compound  space group  system  theory  remark  result
NdCoGe  P4/nmm, tetragonal  -  r2SCAN+DMFT at 600 K with a fixed double counting, paramagnetic, with an assumed rate for phonons  with mostly assumed scattering  electrical resistivity at 600 K from dynamical mean-field theory 130 μΩ·cm
(111)-oriented Mn<sub>3</sub>Fe<sub>13</sub> surface  Amm2, orthorhombic  -  r2SCAN  -  surface energy γ 2.25 J/m²
(310)-oriented LaNi<sub>2</sub>In<sub>2</sub> surface  C2/m, monoclinic  NM calculation  r2SCAN  -  work function Φ 3.80 eV
(100)-oriented Cd<sub>3</sub>Ti<sub>2</sub>O<sub>7</sub> surface  Cmc2<sub>1</sub>, orthorhombic  -  r2SCAN  -  surface energy γ 1.01 J/m²
gamma-TiCu  P4/nmm  start: PBEsol  G₀W₀@PBEsol  -  Fermi-level renormalisation factor Z from one-shot GW on PBEsol 0.66; G0W0/PBEsol relative band narrowing at E<sub>F</sub> -6 %; width of the occupied bands in PBEsol-based single-shot GW 8.28 eV
Mn<sub>3</sub>Pt<sub>12</sub>Ga  P4/mmm, tetragonal  -  r2SCAN  -  E<sub>f</sub> -0.50 eV atom⁻¹
AlGeAs  R3m  -  r2SCAN  -  bulk modulus B 73 GPa
CaNb<sub>4</sub>O<sub>10</sub>  P1, triclinic  -  Boltzmann equation in r2SCAN  -  relative coherence contribution to the lattice thermal conductivity at room temperature (r2SCAN) 15.91 %; κ<sub>L</sub>,max/κ<sub>L</sub>,min at room temperature (r2SCAN, BTE) 1.35; κ<sub>lat</sub> along the lowest-conductivity axis (T = 300 K, BTE, r²SCAN) 2.79 W/(m·K); r2SCAN average phonon linewidth-to-frequency ratio at room temperature 2.5 %; direction-averaged lattice contribution to the thermal conductivity at room temperature from Boltzmann transport theory at the r2SCAN level 3.32 W/(m·K)
In<sub>2</sub>MoO<sub>6</sub>  P321, trigonal  -  DD-r2SCANH with spin-orbit coupling  -  calculated band gap 3.81 eV
PbHgSe  Cmme  -  LDA  -  elastic shear modulus 17 GPa; modulus of elasticity 45 GPa
Ga<sub>7</sub>Ge<sub>2</sub>  P-31m, trigonal  -  r2SCAN  -  mass per unit volume 6.37 g/cc; energy above the convex hull of competing phases 239 meV/atom; cohesive energy per atom 2.83 eV atom⁻¹; density of states at the Fermi level 0.38 per eV per atom
Ho<sub>2</sub>Rh<sub>5</sub>B<sub>4</sub>  Fmmm, orthorhombic  -  r2SCAN+rVV10  -  mass per unit volume 10.09 g/cc; energy above the convex hull of competing phases 2 meV/atom; density of states at the Fermi level 0.32 per eV per atom
HgCdSeS  R3m, rhombohedral  temperature: 300, mass of: Hg, mass: 65.4  Boltzmann equation in r2SCAN, with Hg's mass set to 65.4  -  wave-like tunneling fraction of the lattice thermal conductivity at room temperature from the Boltzmann transport equation in r2SCAN with the mass of one element altered 6.44 %; four-phonon scattering fraction for heat-carrying modes at room temperature from the Boltzmann transport equation with r2SCAN and an altered atomic mass for one element 49.0 %; phonon mean free path at 50% cumulative lattice thermal conductivity at room temperature (BTE, r2SCAN, one element's mass changed) 40.9 nm; BTE-calculated LTC along the a axis at room temperature using r2SCAN with one element assigned a different mass 1.89 W/(m·K); b-axis lattice thermal conductivity at room temperature (BTE, r2SCAN) with the atomic mass of one element changed 1.89 W/(m·K); r²SCAN Boltzmann transport lattice thermal conductivity κ<sub>lat</sub> along c at room temperature with an artificial mass for one element 1.89 W/(m·K)
V<sub>5</sub>GeSi<sub>2</sub>  I4/mcm, tetragonal  -  r2SCAN  -  elastic shear modulus 127 GPa; modulus of elasticity 313 GPa
Heusler MgNi<sub>2</sub>Sn  -  -  r2SCAN  -  minimum plasma frequency over all directions 6.54 eV; ħω_p (largest principal component) 6.54 eV; plasma energy along the a direction 6.54 eV; b-axis plasma frequency 6.54 eV; plasma energy along the c direction 6.54 eV; square root of the Fermi-surface average of v_F² 7.03 10⁵ m/s
Cu2GaAlSeS3  P1  -  r2SCAN's bands fitted to HSE06's (with spin-orbit coupling)  -  band gap used in the calculation (HSE06 with spin-orbit coupling) 2.37 eV